Computed values

* NiCu5 (11-20) in P-3m1, 6.3 Å film: r2SCAN+rVV10 total magnetic moment per atom 0.1 μB/atom
* Hf2V2S4Te3Se, nanosheet: PBEsol total magnetic moment per atom 0.2 μB/atom
* CsMnBiCl6 (11-20) in P312, 3.4 Å film: AM05 total magnetic moment per atom 0.6 μB/atom
* Ti6SnSb2, (10-10) film, about 12 Å thick (on the ordered crystal's own axes), with Hf for the outermost Ti: PBEsol (remark: doubtful: the cells may be in different spin or electronic states, so their differences needn't come from the stated change) total magnetic moment per atom 0.2 μB/atom